| Crystal | Symmetry | System | Functional | Remark | Result |
|---|---|---|---|---|---|
| LaS2 | Immm | - | HISS+SOC | - | theoretical E_gap 2.82 eV |
| monoclinic Ga₃InP₂Sb₂ | No. 5 | - | DFT (PBEsol) | - | reciprocal of the direction-averaged inverse hole effective mass 0.086 m₀; VRH shear modulus G 35.90 GPa; Hill-averaged Young's modulus 90.35 GPa; frequency of the highest optical mode at Γ in the computed cell 349.3 cm^-1; ΔE_mix vs. I-42d In₂PSb and I-42d Ga₂PSb 9.271 meV atom⁻¹; Poisson's ratio (Hill) 0.258 |
| tetragonal MgSe | No. 136 | +0.8% biaxial strain in the (100) plane | r2SCAN meta-GGA | - | average volume per atom 27.4 Å³/atom |
| orthorhombic VAlO₄ | No. 63 | - | DFT (PBEsol) | - | polycrystalline transverse sound velocity 4.390 km s⁻¹; Debye characteristic temperature from elastic data 656.2 K |
| orthorhombic Al₃Ni | No. 63 | - | r²SCAN+SOC | - | average volume per atom 14.4 Å³/atom |
| orthorhombic MgCaSrPAs | No. 36 | - | EV93 | - | ε_∞ (isotropic average) 7.757; n_∞ (orientational average) 2.785 |
| orthorhombic Ga₂MgPdLa | No. 22 | - | HSE06 hybrid DFT | - | formation energy per atom -0.70 eV/atom |
| hexagonal WTaCN | No. 187 | - | HSE06 hybrid DFT | - | electronic DOS in a window of about ±0.2 eV centered on the Fermi energy 0.111 states/eV per atom |
| cubic MoWHfTa | No. 216 | on the lattice of TaNbWMo | r2SCAN meta-GGA | - | electronic DOS in a window of about ±0.2 eV centered on the Fermi energy 1.057 states/eV per atom; average Fermi velocity 5.938 10⁵ m/s; direction-averaged ω_p 8.421 eV; direction-averaged resistivity scaling figure of merit (ρ_0λ) 4.939 10⁻¹⁶ Ω m² |
| cubic Ru₂TaMg | No. 225 | - | r²SCAN+rVV10 | doubtful: it includes the strain energy of another functional's geometry | formation energy per atom -0.38 eV/atom |
| trigonal IrKTe₂ | No. 164 | - | DFT (PBEsol) | doubtful: two programs disagree under PBEsol | reciprocal of the direction-averaged inverse hole effective mass 1.338 m₀ |
| hexagonal Li₅Se | No. 189 | on the lattice of Ag5Se | WC | - | electronic DOS in a window of about ±0.2 eV centered on the Fermi energy 0.349 states/eV per atom |
| orthorhombic AlGaP₂ | No. 31 | - | PET-OMat-S (machine-learned potential) | - | isotropic average of the lattice thermal conductivity tensor at 300 K 38.13 W m⁻¹ K⁻¹; average lattice thermal conductivity of the isotopically pure crystal at 300 K 38.94 W m⁻¹ K⁻¹ |
| chalcopyrite CdSnAs2 | I-42d | -1.5% biaxial strain in the (100) plane, other dimensions held | DFT (PBEsol) | without LO-TO splitting | highest-frequency Γ mode without LO–TO splitting 232 cm^-1 |
| trigonal Nb₅TaS₆ | No. 162 | +1% biaxial strain in the (0001) plane | DFT (PBEsol) | without LO-TO splitting | highest-frequency Γ mode without LO–TO splitting 391 cm^-1 |
| Zr3In2Si | P4/mmm | on the lattice of Zr3In2Al | r²SCAN+SOC | - | electronic DOS in a window of about ±0.2 eV centered on the Fermi energy 0.557 states/eV per atom |